## LiTiRhSn [F-43m]
DFT-PBEsol results
formation energy: -0.71 eV atom⁻¹

## Co3Ni3Pt2 [R3m]
DFT-r2SCAN results
density of states within about 0.2 eV of the Fermi energy: 0.857 states/eV per atom
spin polarization around the Fermi energy: -67.33 %
maximum atom-resolved spin moment: 2.150 μB

## Co7Ni5 [Pmm2], +2% uniaxial strain along [001]
DFT-r2SCAN results
net spin moment: 1.34 μB/atom

## SrLi2O2 [I41/amd]
rigid-ion Morse (force field) results
frequency of the lowest Γ-point optical mode (negative values denote imaginary frequencies): -134.8 1/cm